Simulation summary

- SnSi3C2Ge2 (P-4m2): DFT (r2SCAN) formation energy 0.1 eV per atom
- Pt2NiSn (P4/mmm): PET-OMat-S (machine-learned potential) formation energy -0.3 eV per atom
- SrY2F8 (P4/mmm): hybrid DFT (HSE06) formation energy -4.2 eV per atom
- In4MnPd5 (P4/mmm): DFT (LDA) (remark: not the ground state; doubtful: it includes the strain energy of another functional's geometry) formation energy -0.4 eV per atom
- K2SrCdSb2 (P-4m2): hybrid DFT (HSE06) formation energy -0.7 eV per atom
- YAgS2 (C2/m): DFT (LDA) (remark: doubtful: it includes the strain energy of another functional's geometry) formation energy -1.4 eV per atom
- CsNbCl3 (P63/mmc): DFT (LDA) (remark: doubtful: it includes the strain energy of another functional's geometry) formation energy -1.6 eV per atom
- C5H4N2Se2 (P21/m): PBEsol+D3(BJ) (remark: doubtful: it includes the strain energy of another functional's geometry) formation energy 0.1 eV per atom
- MnFe3Ga4 (P4/mmm): DFT-PBEsol formation energy -0.1 eV per atom
- Co2NiIr2Al5 (P-1): MACE-MPA-0 (machine-learned potential) formation energy -0.7 eV per atom
- TaNb2W3Al2 (C2): optB88-vdW formation energy -0.1 eV per atom
- Mg2C3 (C2/m): BLYP formation energy -0.1 eV per atom [measured: Mg2C3 (Pnnm): formation enthalpy = 79.5 kJ/mol (298 K)]
- VIr7 (P-6m2): r2SCAN+rVV10 formation energy -0.2 eV per atom
- Ag2InF5 (Cmcm): DFT (LDA) (remark: doubtful: it includes the strain energy of another functional's geometry) formation energy -1.8 eV per atom
- Li3La3Pd2PtSi3 (Imm2): DFT (r2SCAN) formation energy -0.7 eV per atom
- SnTeSe4 (C2/m): rev-vdW-DF2 formation energy -0.2 eV per atom